DFT results

| Compound | Space group | System | Functional | Remark | Result |
|---|---|---|---|---|---|
| monoclinic Sn2GeSiO8 | P2/m, monoclinic | +2.25% (001) biaxial strain, out-of-plane dimension fixed | PBE | doubtful | total energy per atom referenced to zero strain 15.78 meV per atom |
| rock-salt cesium iodide | - | biaxially strained by -1.5% in the (001) plane | PET-MAD-S 1.6 (machine-learned potential) | - | total energy per atom referenced to zero strain 2.062 meV per atom; ⟨σ∥⟩ (tension positive) -0.396 GPa |
| Sn4GeSi7 | Pm | -3% biaxial strain in the (001) plane | GFN1-xTB (tight binding) | - | total energy per atom referenced to zero strain 21.05 meV per atom; ⟨σ∥⟩ (tension positive) -4.451 GPa |
| orthorhombic BaSi6N8 | Imm2, orthorhombic | biaxially strained by +1% in the (100) plane | MACE-MPA-0 (machine-learned potential) | - | total energy per atom referenced to zero strain 2.472 meV per atom; ⟨σ∥⟩ (tension positive) 3.204 GPa |
| orthorhombic GeSiCSn | Pmn2_1, orthorhombic | uniaxially strained by -1% along [001] | LDA | - | total energy per atom referenced to zero strain 0.751 meV per atom; uniaxial stress (tension positive) -1.362 GPa |
| tetragonal Hf2ZrNbO8 | P-4m2, tetragonal | biaxially strained by +0.5% in the (110) plane | PET-OMAD-S (machine-learned potential) | - | total energy per atom referenced to zero strain 0.700 meV per atom; ⟨σ∥⟩ (tension positive) 2.047 GPa |
| Sn3SiO8 | C2/m | -0.5% biaxial strain in the (001) plane | rigid-ion Morse (force field) | - | total energy per atom referenced to zero strain 0.629 meV per atom; ⟨σ∥⟩ (tension positive) -1.837 GPa |
| Hg2SeTe | P-4m2 | -4.5% uniaxial strain along [001] | revTPSS | - | total energy per atom referenced to zero strain 3.472 meV per atom; uniaxial stress (tension positive) -0.728 GPa |
| CdSeMoO6 | - | nanosheet, both in-plane lattice constants changed by +1.5% | PBEsol | - | total energy per atom referenced to zero strain 2.187 meV per atom; mean in-plane stress (σxx + σyy)/2 (negative in compression) 1.885 N/m |
| VHfTaC3 | P-3m1 | -1.6% uniaxial strain along [0001] | PET-OMat-S (machine-learned potential) | - | total energy per atom referenced to zero strain 3.674 meV per atom; uniaxial stress (tension positive) -6.649 GPa |
| monoclinic La2Mn3Ir3Ge4 | P2/m, monoclinic | biaxially strained by -0.75% in the (001) plane | MACE-MPA-0 (machine-learned potential) | - | total energy per atom referenced to zero strain 1.223 meV per atom; ⟨σ∥⟩ (tension positive) -1.492 GPa |
| alpha-bismuth ferrite | - | biaxially strained by -1.5% in the (0001) plane | PET-OMat-S (machine-learned potential) | not the ground state | total energy per atom referenced to zero strain 5.371 meV per atom; ⟨σ∥⟩ (tension positive) -4.491 GPa |
| monoclinic gallium oxide | - | +3% strain along the [010] axis, no transverse cell relaxation | SevenNet-0+D3(BJ) (machine-learned potential) | - | total energy per atom referenced to zero strain 8.428 meV per atom; uniaxial stress (tension positive) 8.124 GPa |
| orthorhombic TaNbW2C2N2 | Pmm2, orthorhombic | +4.5% (001) biaxial strain, out-of-plane dimension fixed | MACE-MPA-0 (machine-learned potential) | - | total energy per atom referenced to zero strain 106.2 meV per atom; ⟨σ∥⟩ (tension positive) 31.46 GPa |
| tetragonal Bi2VAsO8 | I-4, tetragonal | +1.6% (110) biaxial strain, out-of-plane dimension fixed | PET-OMat-S (machine-learned potential) | - | total energy per atom referenced to zero strain 5.754 meV per atom; ⟨σ∥⟩ (tension positive) 4.144 GPa |
| orthorhombic TaZn2 | Cmmm, orthorhombic | uniaxially strained by +1.6% along [001] | PET-OMat-S (machine-learned potential) | - | total energy per atom referenced to zero strain 2.060 meV per atom; uniaxial stress (tension positive) 2.849 GPa |